RPBE on r²SCAN geometries predicts that solute Ti atoms in Zr (P63/mmc, hexagonal) (remark: the same calculation in r2SCAN missed its lab check on differences between solutes) has an equilibrium activation energy of diffusion by vacancies, from its most stable site of 2.88 eV.
DFT-r2SCAN predicts that Zr–vacancy pair on the Al sublattice in AlZr (Cmcm, orthorhombic) (remark: not checked against measurements; a lower path may exist; uses lower magnetic states in which it wasn't relaxed) has a migration volume (along b) of 2.7 Å³, a Vineyard attempt frequency (along b) of 6.0 THz and a magnitude of the saddle's imaginary frequency (along b) of 1.4 THz.
DFT-r2SCAN gives an O atom (bonded to 3 Ga; 3.80 Å from the defect) at an O vacancy (charge 0; the missing O was bonded to 3 Ga; nearest metals Ga at 1.5 Å, Ga at 1.6 Å, Ga at 2.2 Å, Ga at 3.4 Å and Ga at 3.5 Å) in am-Ga2O3 (remark: not checked against measurements; a learned potential made the glass; with the core hole its sign may differ) an initial-state O 1s binding-energy shift (relative to its element's mean in the defect-free film) of -0.07 eV and an initial-state O 1s binding-energy shift (relative to the same atom without the defect) of -0.02 eV.
DFT-HSE06 gives substitutional defect Ta_W in an unsupported 2H-WSe2 sheet one monolayer thick a most stable charge with Fermi level in mid gap of -1 e, a highest stable charge of 0.00 e and a lowest stable charge of -1 e.
RPBE + defect scattering theory predicts that Pd replacing Al in AlNi (Pm-3m, cubic) (remark: not checked against measurements) has a residual resistivity in the dilute limit of 4.41 μΩ cm per at.%.
HSE06 ΔSCF gives a Si atom (bonded to 1 H at 1.53 Å, 1 O at 1.75 Å and 3 Si at 2.34 to 2.53 Å; bonded to the added H; 2.3 Å into the Si from the interface) at a regular Si-Si bond with added H (charge -1; 1.6 Å into the Si from the interface) in a stack of Si(001) with an overlayer of SiO2 (model 2) (remark: atoms' shifts narrowly missed their lab check; one small model of the interface; the frozen core made Si's shifts 12% too large in test molecules) a core-level Si 2p binding-energy shift (relative to the same atom without the defect) of -1.00 eV.
LAK on r²SCAN geometries gives an O atom (bonded to 1 In, 1 Ga and 2 Zn at 1.87 to 2.27 Å) in amorphous mixed oxide of indium, gallium and zinc in the atomic proportions 1:1:2 (sample 1, generated by quenching, no defect introduced) (remark: such values missed their lab check; a learned potential made the glass) a quadrupole coupling C_Q of ¹⁷O of -2.30 MHz.
detailed balance with unit sticking on RPBE//rev-vdW-DF2 predicts that CH3NC(CH3)NCH2 adsorbed on Al-terminated θ-CuAl2(001) (remark: the same calculation in rev-vdW-DF2 missed its lab check on binding energies) has a log10 of the desorption rate constant in s⁻¹ (200 °C) of -4.4, a log10 of the desorption rate constant in s⁻¹ (300 °C) of -0.4 and a log10 of the desorption rate constant in s⁻¹ (400 °C) of 2.5.
r²SCAN on HSE06 geometries gives interstitial F next to interstitial O in diamond cubic Si (Fd-3m) (charge 0, spin 1/2, about Cs symmetry, nucleus: Si with 4 Si at 2.35 to 2.37 Å, 3.16 Å from the atom with the most spin, mean of 2 alike) (remark: this charge is never the stable one) a net spin on the atom (in its Voronoi cell) of 0.025 electrons.
ωB97M-V/C-PCM//B3LYP-D4 gives the aqueous cleavage of the Si-O bond of SiF-O at a corner of the cage Si4O6, whose other corners bear H (a cluster model of SiO2) by F⁻ (3 further explicit waters, etchant at 1 mol/L, associative path) (remark: this method missed its lab check) a Gibbs energy of the reactant complex relative to the separated reactants (25 °C) of 46.3 kJ/mol, a Gibbs energy of the intermediate relative to the separated reactants (adduct, 25 °C) of -18.5 kJ/mol, a Gibbs energy of the second transition state relative to the separated reactants (Si-O breaks, 25 °C) of -3.9 kJ/mol and a Gibbs energy of the product complex relative to the separated reactants (25 °C) of -82.6 kJ/mol.
harmonic transition-state theory on r²SCAN+rVV10//rev-vdW-DF2 gives dissociation of adsorbed Al(Me-amd)(CH3) into adsorbed Al(CH3) and adsorbed Me-amd on the Al/Sc-terminated (111) surface of Al3Sc (Me-amd: N,N'-dimethylacetamidinate) (remark: the same calculation in rev-vdW-DF2 missed its lab check on barriers; DFT didn't follow the whole path) a log10 of the forward rate constant in s⁻¹ (200 °C) of 7.4, a log10 of the forward rate constant in s⁻¹ (300 °C) of 8.2, a log10 of the forward rate constant in s⁻¹ (400 °C) of 8.8 and a log10 of the backward rate constant in s⁻¹ (300 °C, per site at unit coverages) of 8.3.
RPBE at r²SCAN's lattice gives a vacancy of O next to interstitial H in rutile TiO2 (P42/mnm) (charge +1, C2v symmetry, local vibrational mode: the highest of 2) (remark: the perfect host has unstable modes in r2SCAN; the H fills the vacancy) a harmonic wavenumber (78-site cell, one k-point) of 1169 cm-1.